First-principles data

Ni4GaSi7 (Cm) was studied in r2SCAN meta-GGA, where its ΔHf equals -0.31 eV/atom.

Within r2SCAN meta-GGA, Co2Zn (P43212, #96) is found to have a ΔHf of 0.03 eV/atom.

luzonite-type InGa3N4 was studied in r2SCAN meta-GGA, where its ΔHf equals -0.46 eV/atom.

CsAl3Ge3O11 (P21, #4) was studied in r2SCAN meta-GGA, where its ΔHf equals -2.47 eV/atom.

Within r2SCAN meta-GGA, CuAlS2 (P-4m2) is found to have a ΔHf of -0.96 eV/atom.

Ho2SeS2 (C2/c, #15) was studied in r2SCAN+rVV10, where its ΔHf equals -2.32 eV/atom.

KZnSiO2(BO3) (P212121, #19) was studied in r2SCAN meta-GGA, where its ΔHf equals -2.44 eV/atom.

Within r2SCAN meta-GGA, MgAl2GeP4 (Pmn21, #31) is found to have a ΔHf of -0.57 eV/atom.

Ti9Nb9Zn17Ga37 (Immm, #71) was studied in r2SCAN meta-GGA, where its ΔHf equals -0.33 eV/atom.

Within r2SCAN meta-GGA, LiMgSn2Ta3WO16 (P-421m, #113) is found to have a ΔHf of -2.63 eV/atom.

Within HSE06+D3, BiScS3 (Pnma, #62) is found to have a ΔHf of -1.30 eV/atom.

Within r2SCAN+rVV10, Cs2WO(O2)F4 (P-1, #2) is found to have a ΔHf of -2.59 eV/atom.

Within r2SCAN meta-GGA, Tl3Lu2AlCl18 (P21212, #18) is found to have a ΔHf of -1.57 eV/atom.

NaTaSi2P4 (R3m, #160) was studied in r2SCAN meta-GGA, where its ΔHf equals -0.44 eV/atom.

Mn3(SeO3)4 (P-1, #2) was studied in r2SCAN+U+rVV10, where its ΔHf equals -1.29 eV/atom.

Within HSE06 hybrid DFT, Mg2SnGeN4 (Pc, #7) is found to have a ΔHf of -0.49 eV/atom.